## VPd6Ga (P4/mmm, tetragonal)
r2SCAN results
calculated band gap: 0.00 eV